Computed values

[AM05] Bi2SnZr6 (space group P-62m), (10-10) face, 13.3 Å film: electron work function = 3.12 eV
[MS2] GaLaSeTe (space group Pm) (remark: doubtful: it includes the strain energy of another functional's geometry): heat of formation = -1.26 eV atom⁻¹
[DFT-HSE06] MgPbSSe (space group P-6m2), neutral selenium-on-lead antisite (Se_Pb), 32-atom cell: calculated largest gap near EF = 1.187 eV, calculated energy separation between the highest filled and lowest empty states = 1.187 eV
[HSE12] Ba2O5Y2 (space group C2/m): calculated bandgap = 4.84 eV
[DFT-PBEsol] Pb4S3Se2Sn (space group Cm), (010) face, 8.4 Å film: calculated bandgap = 1.00 eV
[PET-MAD-S 1.6+D3(BJ) (machine-learned potential)] Ge3Se12SiSn2 (space group P1): heat of formation = -0.33 eV atom⁻¹
[DFT-PBEsol] NbTa2W3 (space group Cmmm), neutral tungsten-on-tantalum antisite (W_Ta) (site 2 of 3), 36-atom cell: density of electronic states g(E) within roughly 0.4 eV on either side of the Fermi level = 0.651 states/eV per atom
[DFT-PBEsol] ordered Hf0.5Ti0.5Si0.5Ge0.5 (space group P21/m) (remark: without LO-TO splitting): highest phonon wavenumber at q = 0 (without LO–TO splitting) = 437 cm-1
[DFT-PBEsol] NNiSiSr (space group P4/nmm), arsenic atom occupying a nitrogen lattice site (As_N), 1 in 8: density of electronic states g(E) within roughly 0.4 eV on either side of the Fermi level = 0.377 states/eV per atom
[AM05] As6LaY5 (space group C2/m) (remark: doubtful: it includes the strain energy of another functional's geometry): heat of formation = -1.53 eV atom⁻¹
[DFT-PBEsol] W2Ga2Al7, (010) film, about 12 Å thick (on the ordered crystal's own axes), with In for the outermost Ga: ⟨dNN⟩ = 2.630 angstrom, thickness d from the bottommost to the topmost atom = 12.85 angstrom, distance from a substituent to the closest unsubstituted atom of the slab = 3.039 angstrom
[optPBE-vdW] AuBi2K5 (space group R-3m), neutral gold-on-bismuth antisite (Au_Bi), 32-atom cell (remark: doubtful: the moment doesn't fit the electron count, so bands are partly filled on this k-mesh): net spin magnetic moment per cell = 1.633 μB, highest spin magnetic moment among all atomic sites = 0.101 μB
[DFT-HSE06] In2Sb4SnZn (space group I-42m), (100) face, 6.4 Å film: calculated min. direct gap = 0.645 eV
[DFT (LDA)] post-perovskite GeMgO3, (110) face, 10.8 Å film: electron affinity = 4.32 eV
[r2SCAN+D3(BJ)] Hf3Te2 (space group I4/mmm), vanadium atom occupying a hafnium lattice site (10-fold site), 1 in 15: density of electronic states g(E) within roughly 0.4 eV on either side of the Fermi level = 0.502 states/eV per atom
[DFT-r2SCAN] Ge2O8TaY (space group I-4m2), neutral germanium vacancy (V_Ge) (site 1 of 2), 36-atom cell: net spin magnetic moment per cell = 4 μB, highest spin magnetic moment among all atomic sites = 0.692 μB
[r2SCAN+D3(BJ)-ATM] Y2ScInN4 (space group Pmm2), neutral Y vacancy (site 2 of 2), 32-atom cell (remark: doubtful: the moment doesn't fit the electron count, so bands are partly filled on this k-mesh): net spin magnetic moment per cell = 2.165 μB, highest spin magnetic moment among all atomic sites = 0.376 μB
[DFT-r2SCAN] Ba3Cu2O5 (space group Immm): density of electronic states g(E) within roughly 0.2 eV on either side of the Fermi level = 0.208 states/eV per atom
[DFT-r2SCAN] B2CoNb (space group Pnma), zinc atom occupying a cobalt lattice site (Zn_Co), 1 in 8: density of electronic states g(E) within roughly 0.4 eV on either side of the Fermi level = 0.480 states/eV per atom
[DFT-r2SCAN] Br4Cl2SeTl2 (space group I4/m), (101) face, 11.6 Å film: calculated min. direct gap = 2.255 eV
[DFT-r2SCAN] Ni5SiTi (space group P4/mmm), cobalt atom occupying a nickel lattice site (Co_Ni) (12-fold site), 1 in 20: a = 3.606 angstrom, cell parameter along the c axis = 6.286 angstrom, average bond length at the dopant site (12 nearest neighbors) = 2.529 angstrom, volumetric strain based on volume per atom = -0.242 %
[DFT-HSE06] Ag2Cu (space group P-3m1), nickel atom occupying a silver lattice site (Ni_Ag) (site 2 of 3), 1 in 24: density of electronic states g(E) within roughly 0.4 eV on either side of the Fermi level = 0.236 states/eV per atom
[DFT-HSE06] L12 Fe3Ga, ruthenium atom occupying an iron lattice site (Ru_Fe), 1 in 24: density of electronic states g(E) within roughly 0.4 eV on either side of the Fermi level = 0.363 states/eV per atom, spin polarisation in the vicinity of the Fermi level = -39.58 %, net spin magnetic moment per cell = 61.75 μB, highest spin magnetic moment among all atomic sites = 2.905 μB
[DFT-PBEsol] N3Ti2Zr2 (space group C2/m), (110) face, 9.0 Å film: electron work function = 3.16 eV
[DFT-r2SCAN] Al2MgO4 spinel, copper atom occupying a magnesium lattice site (Cu_Mg), 1 in 8: a = 8.084 angstrom, average bond length at the dopant site (4 nearest neighbors) = 1.949 angstrom, volumetric strain based on volume per atom = -0.014 %
[CAM-B3LYP] ordered Sn0.4375Si0.0625Ge0.5 (space group P1), neutral silicon-on-germanium antisite (Si_Ge) (site 1 of 8), 32-atom cell: calculated largest gap near EF = 1.622 eV, calculated energy separation between the highest filled and lowest empty states = 1.622 eV
[MACE-MPA-0 (machine-learned potential)] HfZr5TiN7 (space group Cm), O substituting for N (site 6 of 7), 1 in 21: substitution energy = -1.55 eV
[PET-OMat-S (machine-learned potential)] Ti2Ni3CuAl2 (space group P3m1), Pd substituting for Ni (next to 3 Al, 1 Cu, 3 Ni and 4 Ti), 1 in 12: substitution energy = -0.13 eV
[DFT-r2SCAN] CrPdPt3 (space group Cm): density of electronic states g(E) within roughly 0.4 eV on either side of the Fermi level = 1.144 states/eV per atom, spin polarisation in the vicinity of the Fermi level = 36.39 %, polycrystalline shear modulus in the Voigt-Reuss-Hill approximation = 67.26 GPa, E_VRH = 182.8 GPa, highest spin magnetic moment among all atomic sites = 3.284 μB, E_mix (ref. CrPd4 and CrPt4, both I4/m) = -16.44 meV per atom
[DFT-HSE06] Hf3ZrC4 (space group P4/mmm), neutral Zr vacancy, 32-atom cell: density of electronic states g(E) within roughly 0.4 eV on either side of the Fermi level = 0.178 states/eV per atom
[r2SCAN+rVV10] CsNaSb (space group I4/mmm), (100) surface, 10.9 Å film: electron work function = 2.52 eV
[DFT (LDA)] BaCuSe2, slab cut parallel to the (001) plane, about 9 Å thick (on the ordered crystal's own axes): density of electronic states g(E) within roughly 0.2 eV on either side of the Fermi level = 0.406 states/eV per atom